DFT results

LDA on r2SCAN+rVV10 geometries run on slab model of the monoclinic Hf0.5Zr0.5O2 (111) surface (P21/c, free-standing, 3 cation layers), alternating Hf/Zr planes, optimized in-plane lattice constants, areas from the as-cut cell, no adsorbates (remark: not checked against measurements) finished: surface energy (mean of both faces) = 1.41 J/m², energy relative to the bulk monoclinic (P21/c) phase = 720.4 meV per cation, magnitude of the difference between its faces' vacuum levels = 0.00 eV
PBEsol on r2SCAN+rVV10 geometries run on cubic-derived (Fm-3m) HfO2 (100) film with 5 layers of metal ions and vacuum on both sides, symmetry-restricted, without adsorbates (remark: not checked against measurements; keeps its phase only while its symmetry is held) finished: surface energy (mean of both faces) = 1.84 J/m², energy relative to the bulk monoclinic (P21/c) phase = 785.8 meV per cation, magnitude of the difference between its faces' vacuum levels = 0.00 eV
r2SCAN+rVV10 run on a free-standing (101) film of 6 cation layers cut from rutile (P42/mnm) TiO2, 2×1 cell, with 1 NH3 taken up on each face per 50 Å² cell (remark: not checked against measurements) finished: surface energy (mean of both faces, relative to the crystal and free NH3 at 0 K) = 0.97 J/m²
optB88-vdW//rev-vdW-DF2 run on hafnium monosilicide in Pnma, (111) surface plane, outer planes as cut: Hf/Si/Hf/Si at depths of 0.0/0.3/0.4/1.1 Å, axes: 6.9 × 3.8 × 5.2 Å (remark: not checked against measurements) finished: surface energy = 2.30 J/m²
LDA on r2SCAN+rVV10 geometries run on slab model of the monoclinic ZrO2 (100) surface (P21/c, free-standing, 2 cation layers), pristine surface (remark: not checked against measurements) finished: surface energy (mean of both faces) = 1.69 J/m², energy relative to the bulk monoclinic (P21/c) phase = 1460.4 meV per cation, magnitude of the difference between its faces' vacuum levels = 0.00 eV
LDA on r2SCAN+rVV10 geometries run on a free-standing (0001) film of 8 cation layers cut from α (corundum, R-3c) Al2O3, indexed on a 4.8 × 4.8 × 13.0 Å cell, with 2 HF taken up on each face per 20 Å² cell (remark: not checked against measurements) finished: surface energy (mean of both faces, relative to the crystal and free HF at 0 K) = -1.03 J/m², energy relative to the bulk α (corundum, R-3c) phase and free HF at 0 K = -157.8 meV per cation, energy change from the bare film (per HF taken up, negative if favorable) = -1.866 eV
RPBE on rescaled PBEsol geometries run on Ru in P63/mmc, (30-32) surface, unreconstructed, terrace ending in a close pair of planes, vicinal to (10-11), second lowest-energy edge termination in PBEsol, whose least coordinated atom is Ru with 6 neighbours (remark: not checked against measurements) finished: surface energy = 2.93 J/m²
rev-vdW-DF2 run on nickel monosilicide in Pnma, (111) surface plane, outer planes as cut: Si/Si/Ni/Si at depths of 0.0/0.1/0.2/0.4 Å, axes: 5.2 × 3.4 × 5.6 Å (remark: not checked against measurements) finished: surface energy (at mid-range chemical potentials) = 2.08 J/m², surface energy (Si-poor limit) = 2.15 J/m², surface energy (Si-rich limit) = 2.00 J/m²
r2SCAN+rVV10//rev-vdW-DF2 run on scandium monosilicide in Cmcm, (110) surface plane, outer planes as cut: Sc/Si/Si/Sc at depths of 0.0/1.0/1.6/2.7 Å, axes: 4.0 × 9.9 × 3.7 Å (remark: not checked against measurements) finished: surface energy = 2.11 J/m²
r2SCAN+rVV10//rev-vdW-DF2 run on Ni2Al3 in P-3m1, (10-10) surface plane, outer planes as cut: AlNi/Al/AlNi/AlNi at depths of 0.0/1.2/2.3/3.5 Å, axes: 4.0 × 4.0 × 4.9 Å (remark: not checked against measurements) finished: surface energy = 2.63 J/m²
optB88-vdW//rev-vdW-DF2 run on Pt2Si in I4/mmm, (213) surface, outer planes as cut: Pt/Si/Pt/Pt at depths of 0.0/0.3/0.7/1.3 Å, axes: 4.0 × 4.0 × 6.0 Å (remark: not checked against measurements) finished: surface energy = 1.52 J/m²
LDA on rescaled PBEsol geometries run on cobalt disilicide, (110) surface plane, CaF₂ structure, non-reconstructed, cut off-axis from (111), complete Si–Co–Si sandwich atop each terrace, step-edge termination with the next-to-lowest PBEsol energy midway between the Si-rich and Co-rich limits, fewest neighbors on Si (3), 1 more Si per edge repeat than bulk and terraces account for (remark: not checked against measurements) finished: surface energy (chemical potentials midway between the pure elements' limits) = 2.72 J/m²
optB88-vdW//rev-vdW-DF2 run on vanadium disilicide in P6222, (10-10) surface plane, outer planes as cut: V/Si2/Si/V2 at depths of 0.0/0.6/1.3/2.0 Å (remark: not checked against measurements) finished: surface energy (at mid-range chemical potentials) = 2.47 J/m²
LDA on r2SCAN+rVV10 geometries run on unsupported 7-cation-layer slab model of the (11-20) surface of α-Ga2O3 (corundum, R-3c), indices based on a 5.0 × 5.0 × 13.4 Å unit cell, bare surfaces (remark: not checked against measurements) finished: surface energy (mean of both faces) = 1.76 J/m², energy relative to the bulk β (C2/m) phase = 297.9 meV per cation, energy of the crystal that it was cut from relative to the bulk β (C2/m) phase = -6.1 meV per cation, magnitude of the difference between its faces' vacuum levels = 0.00 eV